With r2SCAN+rVV10, we obtain for an isolated slab with 8 metal-atom layers built from bulk ferroelectric Pca21 Hf<sub>0.5</sub>Zr<sub>0.5</sub>O<sub>2</sub> in the (101) orientation (polar axis c, Hf and Zr in alternate planes, at -1.5% biaxial strain, bare, faces named by its polarization as cut) (remark: not checked against measurements; the film left that phase as it relaxed, and what it became depends on the search) a mean bond length of O bound to 2 cations (at the polarization's negative face) of 2.01 Å, a mean Bader charge of O bound to 2 cations (at the polarization's negative face) of -1.25 e, a mean bond length of O bound to 3 cations (at the polarization's negative face) of 2.10 Å and a mean Bader charge of O bound to 3 cations (at the polarization's negative face) of -1.31 e.
With r2SCAN+rVV10, we obtain for a free-standing (100) film of 8 cation layers cut from tetragonal (P42/nmc) HfO2 (indexed on a 3.6 × 3.6 × 5.2 Å cell, at -3% biaxial strain, bare) (remark: not checked against measurements; the film left that phase as it relaxed, and what it became depends on the search) a mean bond length of O bound to 2 cations (at the surface) of 2.04 Å, a mean Bader charge of O bound to 2 cations (at the surface) of -1.27 e, a mean bond length of O bound to 3 cations (at the surface) of 2.13 Å and a mean Bader charge of O bound to 3 cations (at the surface) of -1.31 e.
With r2SCAN+rVV10, we obtain for an isolated slab with 8 metal-atom layers built from bulk ferroelectric Pca21 ZrO<sub>2</sub> in the (101) orientation (polar direction [001], N substituting for lattice O (positive face) and adsorbed H⁺ (negative face), each at 1 per 37 Å² cell) (remark: not checked against measurements) a mean bond length of O bound to 2 cations (at the polarization's negative face) of 1.98 Å, a mean Bader charge of O bound to 2 cations (at the polarization's negative face) of -1.25 e, a mean bond length of O bound to 3 cations (at the polarization's negative face) of 2.16 Å, a mean Bader charge of O bound to 3 cations (at the polarization's negative face) of -1.32 e, a mean bond length of OH bound to 2 cations (at the polarization's negative face) of 2.25 Å and a mean Bader charge of OH bound to 2 cations (at the polarization's negative face) of -0.72 e.